DFT (PBE) predicts that ordered PdSi₀.₅Ge₀.₅ [P2₁, monoclinic] has a mean Si–neighbor distance (13 nearest neighbors) of 2.871 Å and a mean Ge–neighbor distance (13 nearest neighbors) of 2.946 Å. revPBE predicts that MgZnRh4O8 [F-43m] has an electron effective mass m* of 0.58 m_0. DFT (PBEsol) gives Ge substituting for Al (next to 8 Al and 4 Ga) in GaAl3 [Cmmm] (1 in 24) an average DOS within approximately ±0.4 eV of the Fermi level of 0.396 states/eV per atom. DFT-LDA gives neutral V_{Al} (next to 10 Al and 2 Cu) in Al₆Cu [C2/m, monoclinic] (Cu-rich environment, 28 atoms per supercell) (remark: doubtful: it includes the strain energy of another functional's geometry) an E_form of 0.8 eV.